Calculations on a layer of atomic O on the Si-terminated C54-TiSi2(111) surface (axes a < b < c, 4.4 O atoms/nm²) with BEEF-vdW on rescaled rev-vdW-DF2 geometries (remark: the same calculation in rev-vdW-DF2 missed its lab check on pure metals; the clean surface is partly reconstructed) yield a mean adsorption energy per O atom (O taken from gaseous H2O minus H2, negative if exothermic) of -1.16 eV.
Calculations on a layer of atomic O on the Al-terminated Al3Ti(110) surface (θ_O = 5.7 atoms/nm²) with RPBE on rescaled rev-vdW-DF2 geometries (remark: the same calculation in rev-vdW-DF2 missed its lab check on pure metals; metastable, as a structure with another adatom moved lies lower) yield a mean adsorption energy per O atom (O taken from gaseous H2O minus H2, negative if exothermic) of -1.42 eV.
Calculations on a layer of atomic O on the Al/Sc-terminated Al3Sc(111) surface (θ_O = 4.6 atoms/nm²) with BEEF-vdW on rescaled rev-vdW-DF2 geometries (remark: the same calculation in rev-vdW-DF2 missed its lab check on pure metals) yield a mean adsorption energy per O atom (O taken from gaseous H2O minus H2, negative if exothermic) of -2.24 eV.
Calculations on a layer of atomic O on the Al/Ni-terminated NiAl(110) surface (θ_O = 5.7 atoms/nm²) with rev-vdW-DF2 (remark: this method missed its lab check on pure metals; metastable, as a structure with another adatom moved lies lower) yield a mean adsorption energy per O atom (O taken from gaseous H2O minus H2, negative if exothermic) of -1.09 eV.
Calculations on a layer of atomic O on the Al/Co-terminated CoAl(110) surface (θ_O = 10.3 atoms/nm²) with rev-vdW-DF2 (remark: this method missed its lab check on pure metals; magnetic, but relaxed without spin) yield a mean adsorption energy per O atom (O taken from gaseous H2O minus H2, negative if exothermic) of -0.94 eV.
Calculations on a layer of atomic O on the Si-terminated TaSi2(10-12) surface (θ_O = 4.9 atoms/nm²) with RPBE on rescaled rev-vdW-DF2 geometries (remark: the same calculation in rev-vdW-DF2 missed its lab check on pure metals) yield a mean adsorption energy per O atom (O taken from gaseous H2O minus H2, negative if exothermic) of -1.04 eV.
Calculations on a layer of atomic O on the Al-terminated Al3Ta(110) surface (θ_O = 4.3 atoms/nm²) with RPBE on rescaled rev-vdW-DF2 geometries (remark: the same calculation in rev-vdW-DF2 missed its lab check on pure metals) yield a mean adsorption energy per O atom (O taken from gaseous H2O minus H2, negative if exothermic) of -1.32 eV.
With RPBE on rescaled rev-vdW-DF2 geometries, we obtain for a layer of atomic O on the Ir(111) surface (5.2 O atoms/nm²) (remark: the same calculation in rev-vdW-DF2 missed its lab check on pure metals) a mean adsorption energy per O atom (O taken from gaseous H2O minus H2, negative if exothermic) of 0.93 eV.
Calculations on a layer of atomic O on the Rh(111) surface (θ_O = 5.3 atoms/nm²) with rev-vdW-DF2 (remark: this method missed its lab check on pure metals) yield a mean adsorption energy per O atom (O taken from gaseous H2O minus H2, negative if exothermic) of 0.28 eV.
Calculations on a layer of atomic O on the Ru(0001) surface (θ_O = 5.2 atoms/nm²) with RPBE on rescaled rev-vdW-DF2 geometries (remark: the same calculation in rev-vdW-DF2 missed its lab check on pure metals) yield a mean adsorption energy per O atom (O taken from gaseous H2O minus H2, negative if exothermic) of -0.03 eV.
With r2SCAN+rVV10 on rescaled rev-vdW-DF2 geometries, we obtain for a layer of atomic O on the Al-terminated γ-TiAl(110) surface (indices of the four-atom cell, 4.4 O atoms/nm²) (remark: the same calculation in rev-vdW-DF2 missed its lab check on pure metals; the slab may have a lower magnetic state) a mean adsorption energy per O atom (O taken from gaseous H2O minus H2, negative if exothermic) of -2.01 eV.
With RPBE on rescaled rev-vdW-DF2 geometries, we obtain for a layer of atomic O on the Ru/Si-terminated CsCl-type RuSi(110) surface (θ_O = 5.5 atoms/nm²) (remark: the same calculation in rev-vdW-DF2 missed its lab check on pure metals; the layer reconstructs the surface, and other reconstructions may be lower) a mean adsorption energy per O atom (O taken from gaseous H2O minus H2, negative if exothermic) of 0.08 eV.
With r2SCAN+rVV10 on rescaled rev-vdW-DF2 geometries, we obtain for a layer of atomic O on the Al/Ir-terminated IrAl(110) surface (θ_O = 5.9 atoms/nm²) (remark: the same calculation in rev-vdW-DF2 missed its lab check on pure metals) a mean adsorption energy per O atom (O taken from gaseous H2O minus H2, negative if exothermic) of -0.65 eV.
With RPBE on rescaled rev-vdW-DF2 geometries, we obtain for a layer of atomic O on the Ni/Si-terminated NiSi(111) surface (axes b < a < c, 5.2 O atoms/nm²) (remark: the same calculation in rev-vdW-DF2 missed its lab check on pure metals; the layer reconstructs the surface, and other reconstructions may be lower) a mean adsorption energy per O atom (O taken from gaseous H2O minus H2, negative if exothermic) of -0.79 eV.